{"formula": "TiRuIrAl", "sg": "P4mm", "case": "+1.5% uniaxial strain along [001]", "xc": "HSE03", "calculated band gap [eV]": 0.0}
{"formula": "VCr2AlO6", "sg": "R3", "case": "biaxially strained by +2% in the (0001) plane", "xc": "PW91", "remark": "not the ground state", "calculated band gap [eV]": 0.2}
{"formula": "SnHfS2Se2", "case": "freestanding sheet", "xc": "HSE06", "remark": "doubtful: the step to a band edge, which was taken from another method's bands, may not hold here", "calculated band gap [eV]": 0.3}
{"formula": "Ti6BSi2", "sg": "P-62m", "case": "(0001) biaxial strain, ε∥ = +1.6%, ε⊥ = 0", "xc": "PBEsol", "calculated band gap [eV]": 0.0}